DFT results

Q: What does r²SCAN+rVV10 give for the reaction Hf(NMe2)4 → C8H23HfN4* + H* (by C-H scission; Hf(NMe2)4 = tetrakis(dimethylamido)hafnium) at a full inhibitor layer of C6H6 (bound by C6H6 → C6H5* + ½ H2; 2.7 per nm²), less one molecule per cell, on clean tungsten (110) surface (1.48 nm² surface unit cell)?
A: The Bader atomic charge of the W atom taking part in the reaction, at the transition state is 0.19 e, the Bader atomic charge of the C atom taking part in the reaction, at the transition state is 0.11 e and the Bader atomic charge of the H atom taking part in the reaction, at the transition state is -0.10 e.